First-principles data

tetragonal AGS, (110) face, 8.2 Å film | PET-MAD-S 1.6+D3(BJ) (machine-learned potential) | γ_surf 0.61 J m⁻²
InGa2PSb2 (I-4m2, No. 119), (100) face, 8.5 Å film | PBEsol+D3(BJ) (remark: doubtful: it includes the strain energy of another functional's geometry) | γ_surf 0.76 J m⁻²
YSn3 (Pm-3m, No. 221), (111) face, 10.6 Å film | PBEsol (remark: doubtful: it includes the strain energy of another functional's geometry) | γ_surf 0.44 J m⁻²
NaYAgIn (P4mm, No. 99), (110) face, 7.7 Å film | PET-OMat-S (machine-learned potential) | γ_surf 0.60 J m⁻²
rutile germanium oxide (P42/mnm, No. 136), (001) face, 7.2 Å film | MACE-MPA-0 (machine-learned potential) | γ_surf 1.96 J m⁻²
CoNiAs2 (P-3m1), (11-20) surface, 3.6 Å film | r2SCAN | γ_surf 0.66 J m⁻²
hessite (disilver telluride), (001) face, 15.2 Å film | PBEsol | γ_surf 0.50 J m⁻²
chalcopyrite cadmium germanium diarsenide, (110) face, 8.4 Å film | LDA | γ_surf 0.67 J m⁻²